With r²SCAN+D3(BJ), we obtain for Bi<sub>4</sub>Se<sub>2</sub>S in No. 166 (1.5 GPa) a lattice constant a of 4.203 Å, a cell parameter along the c axis of 39.51 Å, a mass per unit volume of 8.454 g cm⁻³, an avg. NN distance r<sub>NN</sub> of 2.914 Å, a distance from bismuth to the closest atom in its first coordination shell of 2.865 Å and a maximum distance from Bi to its first-shell neighbors of 2.986 Å. When Bi4Se2S (laitakarite, R-3m) at ambient pressure is measured, a = 4.225, c = 39.93 Å and the density is 8.12 g/cm³. Calculations on HfPdAgAl in No. 216 with DFT-r2SCAN yield a lattice constant a of 6.466 Å, a mass per unit volume of 10.31 g cm⁻³ and an avg. NN distance r<sub>NN</sub> of 2.800 Å. Calculations on CdZn2S3 in P3m1 (+0.8% biaxial strain in the (11-20) plane) with DFT-PBEsol yield a lattice constant a of 3.902 Å, a cell parameter along the c axis of 9.711 Å, a mass per unit volume of 4.434 g cm⁻³, an avg. NN distance r<sub>NN</sub> of 2.356 Å, a distance from sulfur to the closest atom in its first coordination shell of 2.318 Å and a maximum distance from S to its first-shell neighbors of 2.520 Å. Calculations on YTi<sub>2</sub>Co<sub>2</sub> in No. 69 with DFT-PBEsol yield a lattice constant a of 5.784 Å, a b of 5.791 Å, a cell parameter along the c axis of 9.741 Å, a mass per unit volume of 6.158 g cm⁻³, an avg. NN distance r<sub>NN</sub> of 2.495 Å and an average bond length from Y to its 16 closest atoms of 3.143 Å.